{"compound": "Gd₂H₃N", "space_group": "#122", "method": "r2SCAN", "mean atomic volume [Å³/atom]": 13}
{"compound": "As₄Cu₆Li₄Mg₂S₁₃", "space_group": "#121", "system": "nickel on the copper site", "method": "the study of a defect in HSE06 (with r2SCAN's lattice and size correction)", "donor level below the CBM (HSE06) [eV]": 2.27, "HSE06 defect acceptor level above the VBM [eV]": 2.37, "HSE06 energy separation between the deepest defect level and the nearest band edge [eV]": 0.28}
{"compound": "lanthanum palladium germanide La₃Pd₂₀Ge₆", "space_group": "#225", "method": "PBEsol", "formation energy per atom [eV/atom]": -0.7}
{"compound": "cesium gold uranium selenide CsAuUSe₃", "space_group": "#63", "method": "HSE06", "calculated smallest direct band-gap energy Eg,dir [eV]": 2.10}
{"compound": "rhombohedral Sb2Te3", "space_group": "R-3m", "system": "(0001) surface", "method": "r2SCAN+rVV10", "electron affinity (semilocal DFT) [eV]": 4.36, "ionization potential (semilocal DFT) [eV]": 4.70}
{"compound": "dimorphite (As₄S₃)", "method": "r2SCAN+rVV10", "net magnetization [μB per atom]": 0.0}
{"compound": "lithium indium nitride Li₃InN₂", "space_group": "#72", "method": "r2SCAN", "net magnetization [μB per atom]": 0.0}
{"compound": "Sr3Cu2Ge3", "space_group": "Cmcm", "system": "(010) surface", "method": "r2SCAN", "electron work function [eV]": 3.1}
{"compound": "La₄O₁₂Si₃", "space_group": "#220", "method": "r2SCAN", "mean atomic volume [Å³/atom]": 14}
{"compound": "CrSnO4F2", "space_group": "C2/m", "system": "(001) surface", "method": "band alignment in G0W0 (on r2SCAN's bands)", "IP (G0W0) [eV]": 10.98, "G0W0 electron affinity of the most stable surface [eV]": 6.41}
{"compound": "Ca7GdF16", "space_group": "P-6m2", "method": "r2SCAN", "mean atomic volume [Å³/atom]": 13}
{"compound": "intermetallic SrCaPd", "space_group": "#62", "method": "r2SCAN", "mass per unit volume [g/cm³]": 4.35, "energy relative to the most stable decomposition products [meV/atom]": 14, "E_coh per atom [eV/atom]": 3.15, "DOS at EF [per eV per atom]": 0.41}